wurtzite Al<sub>0.75</sub>Sc<sub>0.25</sub>N containing 8.33 at.% indium relative to total cations (0 GPa, Al<sub>32</sub>Sc<sub>12</sub>In<sub>4</sub>N<sub>48</sub> quasirandom supercell, single configuration) was studied in PBEsol (remark: the same calculation in HSE06 missed its lab check), where its calculated band gap (counting any defect levels) equals 3.13 eV.

Hf<sub>0.5</sub>Zr<sub>0.5</sub>O<sub>2</sub> (Pca2₁) doped with Ti at 12.5% of the cation sublattice (stress-free, one Hf<sub>14</sub>Zr<sub>14</sub>Ti<sub>4</sub>O<sub>64</sub> SQS, homogeneous ferroelectric reversal, oxygen shifting across the cation planes via the Pbcm phase) was studied in HSE06 on r2SCAN+rVV10 geometries, where its calculated band gap (at the transition state) equals 4.66 eV.